Computed values

- Ca3AsPO8 (R3m), +3% uniaxial strain along [11-20]: GGA-PBE CBM effective mass 0.52 m_0
- monoclinic Pb3ZrTi2O9 (Cm): GGA-PBEsol (remark: doubtful) CBM effective mass 0.83 m_0
- orthorhombic ordered PbS0.125Te0.875 (Pmmm): GGA-PBEsol (remark: doubtful) CBM effective mass 0.13 m_0
- wurtzite-derived zinc silicon nitride, P = 5 GPa: r²SCAN CBM effective mass 0.35 m_0
- monoclinic ordered Mg0.5Cd0.25Zn0.25S (Pm), (010) biaxial strain, ε = +0.75%: GGA-PBEsol CBM effective mass 0.19 m_0
- monoclinic PbSi2N4 (Cc): SCAN CBM effective mass 0.25 m_0
- orthorhombic SrPbZr2O6 (Pmm2): GGA-PBE (remark: doubtful) CBM effective mass 1.25 m_0
- orthorhombic ordered Ga0.125Al0.875N (Pmm2), +1% [001] uniaxial strain: GGA-PBEsol CBM effective mass 0.37 m_0